DFT results

compound  symmetry  method  remark  maximum zone-center phonon frequency (no LO-TO splitting) [cm⁻¹]
InB₃N₃As  R3m  PET-OMAD-S (machine-learned potential)  without LO-TO splitting  1215